Calculated properties

1. FO₃ScSr₂ (space group P4/nmm, #129): r2SCAN+rVV10 calculated smallest valence-to-conduction band separation at the same k-point 4.46 eV
2. PdRa₃Se₅ (space group P2₁/m, #11): hybrid DFT (HSE06) calculated smallest valence-to-conduction band separation at the same k-point 1.69 eV